Computed values

rev-vdW-DF2 gives the bond-breaking step SiH3CH3* → CH3* + SiH3* on Ni/Si-terminated NiSi(111) with a pre-adsorbed iPr-dad layer of 0.6 nm⁻² (1.54 nm² cell, iPr-dad: 1,4-diisopropyl-1,4-diazabutadiene) (remark: a lower path, on which other bonds change too, may exist) a C-Si distance in the transition state (breaking bond) of 2.21 Å, a magnitude of the transition state's imaginary frequency (rigid slab) of 502 cm-1, a net Bader charge on the adsorbate in the transition state of -0.20 e and a zero-point correction to the forward barrier of -0.06 eV.